According to PBEsol on HSE06 geometries, the phosphorus-phosphorus pair (P_Ge–P_Si) in zinc-blende SiGe (an ordered alloy, charge +1, spin 1/2, about C3v symmetry, nucleus: Ge with 4 Si at 2.40 Å, 6.19 Å from the atom with the most spin, mean of 3 alike) has a Voronoi spin population of the atom of 0.018 electrons.

According to r2SCAN on HSE06 geometries, Si on N's site next to Ti on Si's site in β-Si3N4 [P63/m] (charge +2, spin 3/2, on the N site with 3 Si at a mean 1.74 Å, about Cs symmetry, nucleus: Si with 4 N at 1.73 to 1.74 Å, 4.85 Å from the atom with the most spin, mean of 2 alike) (remark: the ground state is unsure) has a Voronoi spin population of the atom of 0.008 electrons.

At the PBEsol on HSE06 geometries level, the phosphorus-vacancy pair (P_Si–V_Zr) in zircon-type ZrSiO4 (charge 0, spin 1/2, about C1 symmetry, nucleus: Si with 4 O at 1.63 Å, 3.46 Å from the atom with the most spin) (remark: this charge is never the stable one) shows a Voronoi spin population of the atom of 0.000 electrons.

According to r2SCAN on HSE06 geometries, the aluminum-tin pair (Al_C–Sn_C) in diamond (C) (charge 0, spin 1/2, about Cs symmetry, nucleus: C with 3 C at 1.47 to 1.53 Å and 1 Al at 1.81 Å, 2.21 Å from the atom with the most spin) has a Voronoi spin population of the atom of 0.328 electrons.

According to r2SCAN on HSE06 geometries, the gallium-silicon pair (Ga_Al–Si_Al) in theta-Al2O3 (charge 0, spin 1/2, on the Al site with 4 O at a mean 1.77 Å and the Al site with 4 O at a mean 1.77 Å, about C1 symmetry, nucleus: O with 1 Si at 1.68 Å and 2 Al at 1.90 to 1.95 Å, 1.68 Å from the atom with the most spin) (remark: this charge is never the stable one) has a Voronoi spin population of the atom of 0.060 electrons.

According to DD-PBE0 on HSE06 geometries, the lutetium-niobium pair (Lu_Hf–Nb_Hf) in monoclinic HfO2 (charge -1, spin 1/2, about C1 symmetry, nucleus: Hf with 7 O at 2.04 to 2.24 Å, 3.41 Å from the atom with the most spin) has a Voronoi spin population of the atom of 0.006 electrons.

At the HSE06 hybrid DFT level, a scandium-for-tin substitution in cassiterite (SnO2) (charge 0, spin 1/2, about Cs symmetry, nucleus: Sn with 6 O at 2.01 to 2.18 Å, 2.18 Å from the atom with the most spin) shows a Voronoi spin population of the atom of -0.006 electrons, a s-projected spin magnetization within the atom's PAW sphere of -0.003 electrons, a site-projected net spin of p character (PAW sphere) of -0.006 electrons, an integrated d spin density inside the atomic PAW sphere of -0.003 electrons and a f-orbital spin population in the atom's PAW sphere of 0.001 electrons.

According to r2SCAN on HSE06 geometries, the niobium-scandium pair (Nb_Zr–Sc_Zr) in monoclinic ZrO2 (charge +1, spin 1/2, about C1 symmetry, nucleus: Sc with 7 O at 2.12 to 2.31 Å, part of the defect, 2.2 Å from the atom with the most spin) (remark: a lower, rearranged state exists) has a Voronoi spin population of the atom of -0.009 electrons.

At the r2SCAN on HSE06 geometries level, a cobalt-for-hafnium substitution in ZrHfO4 [Pc] (polar orthorhombic phase, Hf and Zr in alternate (001) planes, charge -1, spin 2, about C1 symmetry, nucleus: Zr with 7 O at 2.00 to 2.29 Å, 3.54 Å from the atom with the most spin) shows a Voronoi spin population of the atom of 0.007 electrons.

According to r2SCAN on HSE06 geometries, an interstitial iron atom in zinc-blende GaAs [F-43m] (charge +1, spin 3/2, about C3v symmetry, nucleus: Ga with 4 As at 2.41 to 2.53 Å and 1 Fe at 2.56 Å, 2.56 Å from the atom with the most spin, mean of 3 alike) has a Voronoi spin population of the atom of -0.004 electrons.

According to r2SCAN on HSE06 geometries, the phosphorus-phosphorus pair (P_In–P_In) in zinc-blende InP [F-43m] (charge -1, spin 1/2, about C1 symmetry, nucleus: P with 3 P at 2.22 to 2.26 Å, part of the defect, 4.81 Å from the atom with the most spin) (remark: this charge is never the stable one) has a Voronoi spin population of the atom of 0.002 electrons.

According to r2SCAN on HSE06 geometries, a tungsten-for-gallium substitution in monoclinic ZnGaInO4 [P2/m] (Ga and Zn ordered in rows, charge +1, spin 1, about Cs symmetry, nucleus: Ga with 5 O at 1.86 to 2.17 Å, 3.36 Å from the atom with the most spin, mean of 2 alike) has a Voronoi spin population of the atom of 0.004 electrons.